Calculated properties

We ran r2SCAN on Si incorporated on the P sublattice (Si(P)) in HfPN₃ in Amm2, no. 38 (1 out of 6) (remark: doubtful: the moment doesn't fit the electron count, so bands are partly filled on this k-mesh) and found that its calculated largest gap near E_F is 1.388 eV and its calculated E_LUMO − E_HOMO is 0.000 eV.
When the (010) face of ordered Hf₀.₅Zr₀.₅Si in Pmc2₁, no. 26 (15.9 Å thick layer) is calculated with PBE, the work function Φ is 3.86 eV.
We ran PET-MAD-S 1.6 (machine-learned potential) on ordered Ga₀.₅Al₀.₅Sb in Cm, no. 8 and found that its cell volume per atom is 24.1 Å³/atom.
When ScInO3 in R-3 is calculated with r2SCAN, the formation energy per atom is -2.82 eV atom⁻¹.
Experiment gives bulk FeAsS (P21/c) a band gap of 0.78 eV. When the (010) face of arsenopyrite (FeAsS) (14.0 Å thick layer) is calculated with PBEsol (remark: doubtful: the gap is so narrow that the bands may be crossed or inverted), the calculated lowest direct bandgap is 0.134 eV.
We ran PBEsol on the (100) face of ordered Ge₀.₄Si₀.₆ in C2/m, no. 12 (9.8 Å thick hydrogen-passivated film) and found that its electron affinity (EA) is 3.42 eV.
When calcite-type GaBO₃ in R3̄c, no. 167 is calculated with HSE06@PBE, the calculated largest gap near E_F is 6.042 eV and the calculated E_LUMO − E_HOMO is 6.042 eV.
When a neutral Mo-on-Se antisite (site 2 of 3) in TaMoSe3Te in P3m1 (24-atom cell, from the pure elements) is calculated with rev-vdW-DF2, the formation energy E_f is 3.51 eV.
When NiRu₃ in Pm3̄m, no. 221 is calculated with PBE (remark: doubtful: it includes the strain energy of another functional's geometry), the mixing energy relative to Ni and Ru in the Fm3̄m structure is 101.5 meV per atom.
When the (112̄0) face of Hg₂Mg₃S₄Se in R3m, no. 160 (6.2 Å thick layer) is calculated with RPBE, the electron affinity (EA) is 3.52 eV.
When ZrGeSi4N8 in F-43m is calculated with PET-OMAD-S (machine-learned potential), the Hill-averaged shear modulus G_H is 117.9 GPa, the isotropic Young's modulus in the Voigt–Reuss–Hill (VRH) scheme is 307.4 GPa, the Γ-point frequency of the computational cell's topmost phonon branch is 1021 1/cm, the mixing energy relative to GeSi₂N₄ and ZrSi₂N₄ in the Fd3̄m structure is 21.95 meV per atom, the Poisson's ratio (Voigt–Reuss–Hill average) is 0.304 and the polycrystalline longitudinal sound velocity is 9.271 km/s.
When ZrO2 (phase not stated) is measured, the electron affinity is 2.07 eV. We ran HSE06@PBE on the (100) surface of ZrO2 in Pca21 (10.6 Å film) and found that its electron affinity (EA) is 2.70 eV.
We ran r2SCAN on ScInSiGeO₇ in P1, no. 1 (remark: doubtful: it includes the strain energy of another functional's geometry) and found that its formation energy per atom is -2.65 eV atom⁻¹.
Experimentally, bulk SnS2 (CdI2 type (C6), P-3m1) has a smallest direct gap of 2.88 eV (direct transition, optical absorption). When a sheet of 4H-SnS2 in P63mc (4 layers) is calculated with r2SCAN+rVV10, the calculated lowest direct bandgap is 1.826 eV.
When ordered NbAs₀.₂₅P₀.₇₅ in Cm, no. 8 is calculated with PET-OMat-S (machine-learned potential), the cell volume per atom is 16.6 Å³/atom.
We ran PBE on Ga4As3P in P-43m and found that its unit cell dimension a is 5.685 Å.